Calculated properties

Al₂Ga₂SiO₈ (C2/m) was studied in MACE-MPA-0 (machine-learned potential), where its modulus of rigidity (Hill average) equals 97.38 GPa, its modulus of elasticity (Hill average) equals 245.9 GPa, its highest Γ-point phonon frequency of the simulation cell equals 828.5 cm⁻¹, its mixing enthalpy with respect to C2/m Al₄SiO₈ and C2/m Ga₄SiO₈ equals -8.937 meV atom⁻¹, its Poisson's ratio (Hill) equals 0.263 and its isotropic aggregate VP equals 8.313 km/s.